O/Ru(10-15) adlayer system with atomic O, surface cell area 1.35 nm² | rev-vdW-DF2 | work function (0.7 per nm²): 5.07 eV | mean Bader charge per adsorbate (0.7 per nm²): -0.82 e | work function (3.0 per nm²): 5.48 eV | mean Bader charge per adsorbate (3.0 per nm²): -0.84 e | work function (5.9 per nm²): 5.76 eV | mean Bader charge per adsorbate (5.9 per nm²): -0.83 e
Mo (space group Im-3m), free-standing 1.04 nm diameter [110] nanowire, 24 atoms per repeat | PBEsol on rescaled r²SCAN geometries (remark: this method missed its lab check on elements' work functions) | work function: 4.19 eV
bare Cu(111) following sulfur adsorption, 4.6 × 10¹⁴ cm⁻² S added, 0.66 nm² surface cell | RPBE//r²SCAN+rVV10 (remark: r2SCAN+rVV10 missed its lab check on level shifts) | work function: 5.37 eV | change in work function from the unmodified surface: 0.71 eV